{"compound": "AlN (aluminum nitride)", "system": "neutral interstitial H (H_i), Al-rich environment, 36 atoms per supercell", "method": "DFT-r2SCAN", "E_form [eV]": 3.00}
{"compound": "rhombohedral PbTiCl6", "space_group": "R3, rhombohedral", "method": "rev-vdW-DF2", "remark": "doubtful", "lattice constant c [angstrom]": 16.49}
{"compound": "CuPt-ordered InGaAs2", "space_group": "R3m", "system": "neutral As vacancy (next to 3 Ga and 1 In), 28-atom cell, from the pure elements", "method": "DFT-PBEsol", "E_form [eV]": 2.83}
{"compound": "CuAu-type NaBi", "system": "Zr-for-Na substitution (Zr_Na), substitution level 1/16", "method": "DFT-r2SCAN", "D(E) averaged from about 0.4 eV below to about 0.4 eV above EF [states/eV per atom]": 0.344}